Q: What does scalar-relativistic ωB97M-V give for a single gas-phase pair of neutral Zn and Lu atoms (lowest-lying state found, measured from the free-atom dissociation limit) (remark: not checked against measurements)?
A: The interaction energy at a separation of 0.8 Å is 420.5 eV, the interaction energy at a separation of 0.9 Å is 250.9 eV, the interaction energy at a separation of 1 Å is 155.6 eV, the interaction energy at a separation of 1.1 Å is 98.83 eV, the interaction energy at a separation of 1.2 Å is 63.61 eV and the interaction energy at a separation of 1.3 Å is 41.62 eV.

Q: What does ωB97M-V/SMD//B3LYP-D4 give for Si–Si bond oxidation by HO2⁻ in water at a SiH(OH)-Si edge site of the H-capped Si10 cage cluster modeling Si(100) (3 additional explicit water molecules, 1 M etchant, stepwise oxidation) (remark: this method missed its lab check)?
A: The Gibbs energy change ΔG for forming the prereaction complex from the separated reactants at 25 °C is -15.7 kJ/mol, the relative Gibbs energy of TS1 (Si-O formation, 25 °C, separated reactants taken as zero) is 22.7 kJ/mol, the ΔG(INT) vs. separated reactants (adduct, 25 °C) is -5.3 kJ/mol, the Gibbs free energy change from the separate reactants to transition state 2 (Si–O bond formation, Si–Si and O–O bond rupture, H transfer) at 25 °C is 6.4 kJ/mol and the G(product complex) − G(separated reactants) at 25 °C is -513.9 kJ/mol.